Simulation summary

When PbSn₃ (space group I4̄2d) is calculated with r2SCAN meta-GGA (remark: doubtful: the k-mesh, or the interpolation on it, may be too coarse), the electronic density of states near the Fermi level (within about 0.2 eV) is 0.498 states/eV per atom.
When Ni₇CoSi₂ (space group I4/mmm) is calculated with r2SCAN meta-GGA (remark: not the ground state; doubtful), the electronic density of states near the Fermi level (within about 0.2 eV) is 0.640 states/eV per atom and the spin polarization near the Fermi level is -46.70 %.
We ran HSE06 hybrid DFT on TaPd2Au (space group I4/mmm) and found that its electronic density of states near the Fermi level (within about 0.2 eV) is 0.511 states/eV per atom, its mean Fermi velocity ⟨vF⟩ is 4.009 10⁵ m/s, its G_VRH is 76.93 GPa, its Young's modulus E in the Hill approximation is 206.9 GPa, its c11 is 278.4 GPa and its c12 is 215.4 GPa.
When ZnFe₄Ti (space group F4̄3m) is calculated with r2SCAN meta-GGA (remark: doubtful), the electronic density of states near the Fermi level (within about 0.2 eV) is 0.630 states/eV per atom, the spin polarization near the Fermi level is -28.11 % and the maximum site-projected spin moment is 2.071 μ_B.
We ran vdW-DF3-opt2 on ordered Ti₂In₀.₅Ga₀.₅C (space group R3̄m) (cell parameters taken from Hf₄InGaC₂) and found that its electronic density of states near the Fermi level (within about 0.2 eV) is 0.442 states/eV per atom.
We ran rSCAN on romarchite (SnO) (uniaxial strain ε = -1.2% along [110]) and found that its electronic density of states near the Fermi level (within about 0.2 eV) is 0.034 states/eV per atom.
We ran optPBE-vdW on TiMo₂S₂Se₄ (space group P3̄m1) (cell parameters taken from Hf₂TiS₂Se₄) and found that its electronic density of states near the Fermi level (within about 0.2 eV) is 0.619 states/eV per atom.
When PdYbAs (space group P6̄2m) is calculated with TASK (remark: doubtful: the pseudopotential, basis or grid may have caused an error), the electronic density of states near the Fermi level (within about 0.2 eV) is 0.464 states/eV per atom.
When CoCu3Ni4 (space group P4/mmm) is calculated with SCAN+rVV10, the electronic density of states near the Fermi level (within about 0.2 eV) is 0.778 states/eV per atom, the spin polarization near the Fermi level is -53.76 % and the maximum site-projected spin moment is 2.030 μ_B.
When AlMn₂ (space group I4/mmm) (-1% (110) biaxial strain) is calculated with DFT (PBEsol), the electronic density of states near the Fermi level (within about 0.2 eV) is 0.859 states/eV per atom, the mean Fermi velocity ⟨vF⟩ is 2.266 10⁵ m/s, the strain energy is 3.258 meV/atom and the average in-plane stress (σxx + σyy)/2 (tensile > 0) is -4.770 GPa.
When NbHfSe₂Te₂ (space group C2/m) (+0.5% (100) biaxial strain) is calculated with SOGGA11, the electronic density of states near the Fermi level (within about 0.2 eV) is 0.494 states/eV per atom.
When Nb2Ru (space group I4/mmm) is calculated with DFT-LDA, the electronic density of states near the Fermi level (within about 0.2 eV) is 0.919 states/eV per atom and the mean Fermi velocity ⟨vF⟩ is 4.064 10⁵ m/s.
When SnCuPd₂ (space group Fm3̄m) is calculated with HSE12s, the electronic density of states near the Fermi level (within about 0.2 eV) is 0.294 states/eV per atom and the mean Fermi velocity ⟨vF⟩ is 11.93 10⁵ m/s.
When CrPdP (space group P-62m) (spins parallel) is calculated with OFR2, the electronic density of states near the Fermi level (within about 0.2 eV) is 0.252 states/eV per atom, the spin polarization near the Fermi level is 42.05 % and the maximum site-projected spin moment is 3.253 μ_B.
When FeMn₂Cr (space group Fm3̄m) is calculated with MS-PBEl (remark: doubtful), the electronic density of states near the Fermi level (within about 0.2 eV) is 0.662 states/eV per atom, the mean Fermi velocity ⟨vF⟩ is 1.882 10⁵ m/s, the spin polarization near the Fermi level is 85.09 % and the maximum site-projected spin moment is 3.204 μ_B.
When VTi₃CN (space group Amm2) is calculated with HSE06 hybrid DFT, the electronic density of states near the Fermi level (within about 0.2 eV) is 0.333 states/eV per atom.
When CuTi₃ (space group Pm3̄m) is calculated with DFT-LDA, the electronic density of states near the Fermi level (within about 0.2 eV) is 1.724 states/eV per atom and the mean Fermi velocity ⟨vF⟩ is 1.641 10⁵ m/s.
When Pd₂YP₂ (space group P4/nmm) is calculated with rSCAN, the electronic density of states near the Fermi level (within about 0.2 eV) is 0.262 states/eV per atom.
We ran TM on Mg₃Ti₅ (space group Cmmm) and found that its electronic density of states near the Fermi level (within about 0.2 eV) is 1.452 states/eV per atom.
When SnZrS₄ (space group C2/m) (cell parameters taken from ZrTiS₄) is calculated with DFT-LDA, the electronic density of states near the Fermi level (within about 0.2 eV) is 0.148 states/eV per atom.
When VTaSi₃C₅ (space group P3m1) is calculated with DFT (PBEsol), the electronic density of states near the Fermi level (within about 0.2 eV) is 0.339 states/eV per atom.
We ran DFT (PBEsol) on HfN (space group P6̄2m) (+1.5% (0001) biaxial strain) and found that its electronic density of states near the Fermi level (within about 0.2 eV) is 0.638 states/eV per atom, its strain energy is 7.745 meV/atom and its average in-plane stress (σxx + σyy)/2 (tensile > 0) is 6.942 GPa.
When Fe4CoAl2 (space group R-3m) (at 2 GPa) is calculated with DFT (PBEsol), the electronic density of states near the Fermi level (within about 0.2 eV) is 0.867 states/eV per atom, the spin polarization near the Fermi level is 19.65 % and the maximum site-projected spin moment is 2.033 μ_B.
When SmScP2 (space group R-3m) (on the lattice of LaScP2) is calculated with DFT (PBEsol), the electronic density of states near the Fermi level (within about 0.2 eV) is 2.384 states/eV per atom, the mean Fermi velocity ⟨vF⟩ is 0.762 10⁵ m/s, the spin polarization near the Fermi level is 92.04 % and the maximum site-projected spin moment is 5.223 μ_B.